First-principles data

r2SCAN+rVV10 predicts that a polar Pca2_1 Hf0.5Zr0.5O2(001) slab between the Ta faces of two TaN(111) electrodes shorted together (8 cation planes thick, ordered alloy, rock-salt TaN strained to fit the film, abrupt single-domain model, polarization counted from cubic fluorite, polarized from bottom to top, with one O moved from the film's outermost layer into the electrode at the top interface, one per 79 Å², neutral cell, planes counted from the interface that the polarization points away from) (remark: not checked against measurements; an electrode reconstructed; the defect may be spread over several sites) has a defect-induced band shift relative to the Fermi level in cation plane 7 of -0.26 eV and a defect-induced band shift relative to the Fermi level in cation plane 8 of -0.21 eV. r2SCAN+rVV10 predicts that the band of the C-H stretch of CH bonded to two C and Zr (5 modes per cell) at the reacting site after the step O-SiMe3* + ZrCp(NMe2)3 → O-Zr(C5H5)(NMe2)2* + SiMe3(NMe2) (earlier: SiMe3(NMe2) binds at O-H and loses NMe2 as HNMe2) on Q³ α-cristobalite SiO2(101) surface (4.9 SiOH nm⁻²) (1.6 nm² cell) (remark: the product may have lower forms) has a mean length of the stretching bonds of 1.081 Å and a Cartesian force constant between the bond's two atoms (along the bond) of 33.6 eV/Å². rev-vdW-DF2 with HSE06 band edges gives N at an interstitial site (N_{i}) in orthorhombic lead(II) zirconate (with the pure elements as reservoirs) (remark: a lower state may be missing; not checked against measurements) a formation energy with Fermi level in mid gap of 2.95 eV and a most stable charge with Fermi level in mid gap of -1 e. DFT-HSE06 predicts that a N–F defect pair (N_{O}–F_{O}) in monoclinic zirconium(IV) oxide (charge +1, spin 1/2, on the O site with 3 Zr at a mean 2.09 Å and the O site with 3 Zr at a mean 2.09 Å, about C1 symmetry) (remark: this charge is never the stable one) has a net spin on all the F atoms of 0.00 electrons, a net spin on all the N atoms of 0.85 electrons, a net spin on all the O atoms of 0.15 electrons and a net spin on all the Zr atoms of -0.01 electrons. binary-encounter-Bethe (BEB) theory on G0W0 levels//ωB97X-D3(BJ) predicts that gaseous RuH(hfac)(CO)2 (name: dicarbonyl(hexafluoroacetylacetonato)hydridoruthenium) (remark: not checked against measurements) has a total electron-impact ionization cross section at 70 eV of 28.4 Å², a total electron-impact ionization cross section at 100 eV of 29.6 Å², a total electron-impact ionization cross section at 200 eV of 26.1 Å², a total electron-impact ionization cross section at 500 eV of 16.7 Å² and a total electron-impact ionization cross section at 1000 eV of 10.5 Å². DFT-r2SCAN predicts that hexagonal beryllium (space group #194) (in tension along [10-10], other stresses relaxed) (remark: not checked against measurements) has an engineering tensile strain at the peak stress of 20 %. PBE0-D3(BJ)//ωB97X-D3(BJ) predicts that gaseous AlMe2(hmds) (name: (bis(trimethylsilyl)amido)dimethylaluminium) (remark: not checked against measurements) has an adiabatic ionization energy of 7.69 eV. r2SCAN ΔSCF on r2SCAN+rVV10 geometries gives a Ti atom (bonded to 4 O) of intact adsorbed Ti(OiPr)4 on pristine molybdenum (110) substrate (coverage 0.65 per nm²) (remark: its lab check passed, but had no case like this; its calibration, in a metal, may not carry over; less sure for a transition metal in a compound) a core-level Ti 2p3/2 binding energy (from the Fermi level, calibrated to one measured line) of 455.51 eV. r2SCAN ΔSCF on r2SCAN+rVV10 geometries gives a C atom (in C5H7O2; bonded to 3 H and C; one of 2 alike) of reacted acetylacetone (enol) (split into C5H7O2 (on In) and H (on O)) on clean In2O3(111) (bixbyite, space group Ia-3) (coverage 0.56 per nm²) (remark: not checked against measurements; other products may be lower) a core-level C 1s binding-energy shift (relative to C bonded to 3 H and C in gaseous Hacac, a mean over 2 such atoms) of -0.78 eV, an initial-state part of the C 1s shift (relative to C bonded to 3 H and C in gaseous Hacac, a mean over 2 such atoms) of 0.51 eV and a final-state (screening) part of the C 1s shift (relative to C bonded to 3 H and C in gaseous Hacac, a mean over 2 such atoms) of -1.29 eV. PBE0-D3(BJ)//ωB97X-D3(BJ) predicts that loss of the hfac ligand from gas-phase InCl2(hfac) to give InCl2 (hfac: hexafluoroacetylacetonato) (remark: not checked against measurements) has a bond dissociation energy at 0 K of 3.65 eV. optB88-vdW//rev-vdW-DF2 predicts that the reaction N2H4* → 2 NH2* on Ir(211) precovered with 1.6 (MeCp) per nm² (1.82 nm² cell) (remark: the same calculation in rev-vdW-DF2 missed its lab check on clean surfaces' barriers) has an activation barrier from the adsorbed reactant of 0.15 eV and a reverse activation barrier from the separately adsorbed products of 2.66 eV. DFT-HSE06 predicts that the Ga_Al substitutional defect near the Al2O3/GaN(0001) interface (2.2 Å into the amorphous Al2O3 from interface 1, the Ga face, (0001), of GaN against Al2O3, at a site bonded to 5 O, Fermi level at the VBM of GaN, against α-Ga and fcc Al) (remark: one site in one model; includes a wider rearrangement of the stack; a hybrid's energy for a metal is a doubtful reference; not checked against measurements) has a formation energy (charge 0) of 2.57 eV. r2SCAN on HSE06 geometries gives a Sc–As defect pair (Sc_{Si}–As_{Si}) in 4H-carborundum (4H polytype, charge +1, spin 1/2, on the hexagonal site of Si and the quasi-cubic site of Si, about Cs symmetry) a net spin on all the As atoms of 0.00 electrons, a net spin on all the C atoms of 0.87 electrons, a net spin on all the Sc atoms of 0.10 electrons and a net spin on all the Si atoms of 0.03 electrons. DFT-HSE06 predicts that Cr on Al's site in rhombohedral LaAlO3 (space group R-3c) (in its lowest form at each charge) (remark: not checked against measurements) has a transition level above valence band (+2/+1) of 0.45 eV. LAK on r2SCAN geometries predicts that an O atom (bonded to 1 In and 2 Ga; 3.16 Å from the defect) at an O vacancy holding two H (charge 0; as two H on metals; the missing O was bonded to 1 In and 2 Zn; nearest metals Zn at 2.0 Å, In at 2.0 Å, Zn at 2.3 Å, In at 3.2 Å and Ga at 3.5 Å) in non-crystalline In–Ga–Zn oxide with [In]:[Ga]:[Zn] = 3:1:2 (remark: such values missed their lab check; a learned potential made the glass) has a quadrupole coupling C_Q of ¹⁷O of 4.78 MHz. DFT (LDA) predicts that wurtzite-structure GaN containing 25 at.% magnesium and 25 at.% tin relative to total cations (stress-free, one quasi-random Ga24Mg12Sn12N48 cell, lowest unconstrained path found for polarization reversal in 48 formula units) (remark: not checked against measurements) has a switching barrier of 93.2 meV per formula unit.